{"compound": "Y3MgIn2", "space_group": "Cmmm", "method": "r²SCAN", "free-carrier plasma frequency [eV]": 3.03, "vF,rms [×10⁵ m/s]": 4.01, "ρλ [×10⁻¹⁶ Ω m²]": 23.2, "lowest Drude plasma frequency [eV]": 2.21, "maximum Drude plasma frequency [eV]": 3.45, "product of resistivity and electron mean free path along the most favourable axis [×10⁻¹⁶ Ω m²]": 17.8}